Computed values

Task: estimate the rSCAN result for ordered TiSe₁.₅Te₀.₅ in No. 187 (+2.4% uniaxial deformation along [0001], cell otherwise fixed).
Answer: density of states within about 0.4 eV of the Fermi energy 0.549 states/eV per atom

Task: estimate the r²SCAN result for Fr2NiF6 in Fm-3m (+1.5% biaxial strain in the (001) plane, other dimensions held).
Answer: directionally averaged hole effective mass (harmonic mean) 3.183 mₑ

Task: estimate the r2SCAN+rVV10 result for C₁₂H₃₆Cl₁₂O₆S₆Tc₃ in No. 2.
Answer: volume 13.2 Å3/atom

Task: estimate the r²SCAN result for Y2InGaAl3N7 in Cm.
Answer: conduction-band effective mass 0.28 mₑ

Task: estimate the HSE result for FeCoGa in No. 107.
Answer: total magnetic moment per atom 1.49 μ_B/atom

Task: estimate the rVV10 result for CrBrI₂ in No. 38 (remark: not the ground state).
Answer: volume 33.1 Å3/atom

Q: What does WC give for PtCu₃Al₆ in No. 156?
A: The density of states within about 0.2 eV of the Fermi energy is 0.285 states/eV per atom.

Task: estimate the LAK result for La₃Pt₃Bi₄ in No. 220.
Answer: density of states within about 0.4 eV of the Fermi energy 0.772 states/eV per atom

Task: estimate the HSEsol result for Pb₂BiSbTe₅ in No. 1 (lattice fixed to that of Sn₂BiSbTe₅).
Answer: theoretical Eg 0.49 eV

Task: estimate the HSE result for Mg₂PdAl in No. 123 (-2.4% strain applied along the [100] axis).
Answer: theoretical Eg 0.00 eV

Task: estimate the HSE result for KMnCl3 in Pm-3m (at 2 GPa).
Answer: theoretical Eg 5.58 eV

Q: What does SevenNet-0 (machine-learned potential) give for Ga₄NbSe₈ in No. 12?
A: The bulk modulus B0 is 35 GPa.